Simulation summary

## YRhTe (F-43m)
r²SCAN+rVV10 results
modulus of rigidity: 50 GPa
Young's modulus of elasticity: 131 GPa

## Cs₄ZnGa₂SnTe₈ (Cc, monoclinic)
r²SCAN results
modulus of rigidity: 8 GPa
Young's modulus of elasticity: 21 GPa